harmonic transition-state theory on optB88-vdW//rev-vdW-DF2 run on reaction ZrCpCl3* + H* → ZrCl3* + CpH* on Al-terminated D023-ZrAl3(110) (remark: the same calculation in rev-vdW-DF2 missed its lab check on barriers; only an estimate, as no saddle converged) finished: 200 °C forward rate constant per site at unit coverages, log10(k/s⁻¹) = -7.8, 300 °C forward rate constant per site at unit coverages, log10(k/s⁻¹) = -4.3, 400 °C forward rate constant per site at unit coverages, log10(k/s⁻¹) = -1.8, log10 of the site-normalized backward rate constant in s⁻¹ at unit coverages, 300 °C = 2.1
r²SCAN run on amorphous indium-gallium oxide (1:1 In:Ga), Ga atom (bonded to 5 O; 3.34 Å from the defect) at an O vacancy with one H 2.1 Å away (charge -1; as H on metal; the missing O was bonded to 1 In and 2 Ga; the metals nearest to the vacant site are Ga at 1.4 Å, In at 1.7 Å, Ga at 2.5 Å, Ga at 3.4 Å and Ga at 3.4 Å) (remark: such values missed their lab check; a learned potential made the glass; the structure isn't a minimum in HSE06; metals trap two of the electrons, and in HSE06 such forms are almost never as stable as charge +1) finished: NQCC C_Q for Ga-71 = -7.7 MHz, quadrupolar asymmetry parameter ηQ = 0.83
HSE06 on r2SCAN geometries run on a-InGaZnO4, In atom (bonded to 5 O and 1 H; to 5 O without the defect; 2.17 Å from the defect) at interstitial H (charge -1; as H on metal; nearest metals In at 1.8 Å, In at 2.2 Å, Zn at 2.4 Å, Ga at 3.1 Å and Ga at 3.3 Å) (remark: such values missed their lab check, which had only other elements; a learned potential made the glass; usually not the lowest form at this charge; includes a lasting rearrangement of the glass) finished: ¹¹⁵In nuclear quadrupole coupling constant (C_Q) = 231 MHz
RPBE//rev-vdW-DF2 run on reaction Al(C2H5)3* → Al(C2H5)2* + C2H5* on Al/Sc-terminated Al3Sc(111) precovered with 2.5 (MeCp) per nm², lateral cell area: 2.03 nm² (remark: the layer rearranges into a higher form than its reference, and a lower one may exist; may include a further rebuilding of the surface; any barrier to entering the layer is left out) finished: ETS relative to the gas-phase reactant = 2.48 eV
optB86b-vdW on r2SCAN geometries run on RhSi in Pnma, rhodium vacancy hopping, self-diffusion, directions indexed in the cell with b the shortest and c the longest axis (remark: not checked against measurements; activation energies built on it missed their lab check) finished: activation energy for migration within the (001) plane = 2.66 eV, upper bound on the barrier to 3D long-range migration, Em = 3.11 eV
ωB97M-V//r2SCAN+rVV10 run on clean GaAs(001)(2×4)-β2, neutral B atom on Ga's site, lateral cell area of 2.55 nm² (remark: r2SCAN+rVV10 missed its lab check) finished: ΔE_seg from atomic layer 6 to a fourfold site of atomic layer 2 (top layer = 1), negative if favourable = 0.17 eV, ΔE_seg from atomic layer 6 to a threefold site of atomic layer 2 (top layer = 1), negative if favourable = -0.04 eV, segregation energy from the sixth to the fourth atomic layer, negative if favourable = -0.08 eV
rev-vdW-DF2 run on MoF6 adsorbed on Si-terminated Mo3Si(110) precovered with 7.4 Cl per nm², 1.35 nm² cell (remark: the layer rearranges into a higher form than its reference, and a lower one may exist) finished: net QTAIM charge on the adsorbate = -1.11 e, Δφ on adsorption = 0.39 eV, upper end of the adsorbate's harmonic vibrational spectrum = 690 cm^-1
rev-vdW-DF2 run on atomic I adsorbed on Al/Cu-terminated θ-CuAl2(101) finished: ΔE_ZPE upon adsorption = 0.01 eV, net QTAIM charge on the adsorbate = -0.58 e, adsorbate-induced work function change, one adsorbate per 1.41 nm² = 0.03 eV, upper end of the adsorbate's harmonic vibrational spectrum = 117 cm^-1